Q: What does HSE06 give for monoclinic GePb4C [Cm, no. 8]?
A: The energy of formation is 0.62 eV per atom.

Task: estimate the CAM-B3LYP result for trigonal GePb2Te3 [P-3m1, no. 164].
Answer: lowest optical phonon at the zone centre (negative if imaginary) -103.2 cm⁻¹

Task: estimate the HSE06 result for orthorhombic In3Al2P4Sb [Imm2, no. 44] (uniaxially strained by -1.6% along [100]) (remark: without LO-TO splitting).
Answer: top optical phonon 423 cm⁻¹

Q: What does PBEsol give for monoclinic Sr2Pb4Te5S [C2/m, no. 12]?
A: The energy of formation is -0.85 eV per atom.

Task: estimate the PBEsol result for Ta2MoZn [P4/mmm].
Answer: lowest optical phonon at the zone centre (negative if imaginary) 105.6 cm⁻¹, resistivity from phonons at 300 K (in the basal plane) 16.02 μΩ cm, resistivity from phonons at 300 K (along c) 15.77 μΩ cm, electron-phonon coupling constant λ 0.212 and electrons' mean free path at 300 K 12.29 nm

Q: What does r2SCAN give for ReAg8 [I4/mmm]?
A: The density of states within about 0.2 eV of the Fermi level is 0.436 states/eV per atom, the spin polarisation near the Fermi level is -43.74 % and the largest spin moment on one atom is 2.614 μB.

Q: What does WC give for wurtzite boron phosphide (biaxial ε∥ = +0.75%, (11-20) plane)?
A: The lowest optical phonon at the zone centre (negative if imaginary) is 207.5 cm⁻¹.

Task: estimate the r2SCAN result for tetragonal BaAgN2 [P4/mmm, no. 123].
Answer: energy of formation 0.61 eV per atom

Task: estimate the MACE-MPA-0 (machine-learned potential) result for Mg3ScGaO6 [R3m].
Answer: volume 11.9 Å³ per atom

Task: estimate the PBEsol result for orthorhombic AgAuCuSbSe4 [P222, no. 16].
Answer: density of states within about 0.2 eV of the Fermi level 0.686 states/eV per atom

Q: What does PET-OMAD-S+D3(BJ) (machine-learned potential) give for monoclinic Sc2InYN4 [C2/m, no. 12] (remark: without LO-TO splitting)?
A: The top optical phonon is 611 cm⁻¹.

Q: What does PBEsol give for monoclinic Ir2P2TeS [P21, no. 4]?
A: The mean electron mass is 0.56 electron masses.

Q: What does HSE06 give for ScAl5N6 [P3m1]?
A: The theoretical smallest direct gap is 4.237 eV.

Q: What does SevenNet-l3i5 (machine-learned potential) give for rhombohedral Al4AsBi3 [R3m, no. 160]?
A: The bulk modulus is 41 GPa.

Task: estimate the MACE-MPA-0+D3(BJ) (machine-learned potential) result for monoclinic NaLa2TaS3O3 [Pc, no. 7].
Answer: elastic Debye temperature 290.7 K

Q: What does HSE06 give for cubic Ni6Cu2C [Fm-3m, no. 225] (keeping the Ni6Zn2C lattice)?
A: The theoretical band gap is 0.00 eV.